We ran MACE-MPA-0 (machine-learned potential) on L10 CoPt (P4/mmm) (ε_[110] = +2.4%, uniaxial) and found that its lowest zone-center optical phonon frequency (negative if imaginary) is 137.2 cm⁻¹. We ran PET-OMAD-S (machine-learned potential) on In₃S₂ (C2/m) and found that its mean atomic volume is 23.7 Å³/atom.